Compound & Symmetry & experiment & Functional & Result \\
\hline
Li$_{7}$Ge$_{3}$OsO$_{12}$ & C2 & - & r2SCAN & density 5.24 g cm⁻³; atomisation energy per atom 4.79 eV/atom \\
Rb$_{2}$Li$_{8}$Be$_{2}$O$_{7}$ & Cm & - & PBE & density 2.71 g cm⁻³; decomposition energy (negative if stable) 68 meV per atom; atomisation energy per atom 4.16 eV/atom \\
Hf$_{3}$Ir$_{3}$Ge$_{2}$ & Cmcm & - & PBE & density 14.64 g cm⁻³; decomposition energy (negative if stable) 130 meV per atom; atomisation energy per atom 6.80 eV/atom; DOS(E$_{F}$) 0.65 per eV per atom \\
O3-lithium cobaltate & - & density = 5.03 g/cm³ & r2SCAN & density 5.12 g cm⁻³; decomposition energy (negative if stable) -56 meV per atom; atomisation energy per atom 4.75 eV/atom \\
mercuric telluride & Pm$\bar{3}$n & HgTe (F-43m): density = 8.081 g/cm³ (single crystal, 290 K), cohesive energy = 295 kJ/mol (heats of formation) & r2SCAN+rVV10 & density 6.24 g cm⁻³; decomposition energy (negative if stable) 144 meV per atom; atomisation energy per atom 1.64 eV/atom; DOS(E$_{F}$) 0.01 per eV per atom \\
calcium metaborate & Cc & CaB2O4 (II, Pccn): density = 2.885 g/cm³ (high-pressure form made at 12-15 kbar) & PBE & density 3.23 g cm⁻³; atomisation energy per atom 6.50 eV/atom \\
LuHfIrZn & P4/nmm & - & r2SCAN & density 13.51 g cm⁻³; decomposition energy (negative if stable) 34 meV per atom; atomisation energy per atom 5.52 eV/atom; DOS(E$_{F}$) 0.44 per eV per atom \\
AgMgF$_{5}$ & P$\bar{1}$ & - & r2SCAN & density 4.04 g cm⁻³; decomposition energy (negative if stable) 21 meV per atom; atomisation energy per atom 3.57 eV/atom \\
SiPN3 & Cc & - & r2SCAN & density 2.99 g cm⁻³; decomposition energy (negative if stable) 8 meV per atom; atomisation energy per atom 5.30 eV/atom \\
CsVOF3 & P4bm & - & r2SCAN+rVV10 & density 4.47 g cm⁻³; atomisation energy per atom 4.97 eV/atom \\
K$_{2}$V$_{2}$Br$_{5}$F & P2$_{1}$ & - & r2SCAN & density 3.50 g cm⁻³; decomposition energy (negative if stable) 32 meV per atom; atomisation energy per atom 3.67 eV/atom \\
Gd3Au4Ge4 & Immm & - & r2SCAN & density 11.47 g cm⁻³; decomposition energy (negative if stable) 21 meV per atom; atomisation energy per atom 4.46 eV/atom; DOS(E$_{F}$) 0.23 per eV per atom \\